Simulation summary

Formula	Case	Functional	Remark	E$_{B}$(Sb 3d5/2) (adsorbate-free surface E$_{vac}$ = 0, calibrated to one experimental line) [eV]
α-cristobalite SiO2(101) with 4.9 single silanols per nm²	Sb atom (in C2H7NSSb; bonded to N and S, and to O of the surface) of the adsorbed product of the step O-Sb(NMe2)2* + H2S → O-Sb(NMe2)(SH)* + HNMe2 (earlier: Sb(NMe2)3 binds at O-H and loses NMe2 as HNMe2), coverage 0.61 per nm²	r2SCAN ΔSCF on r2SCAN+rVV10 geometries	its lab check passed, but had no case like this; its calibration, in a metal, may not carry over; the product may have lower forms; less sure, as electrons probably drifted into a level that the hole pulls down	535.91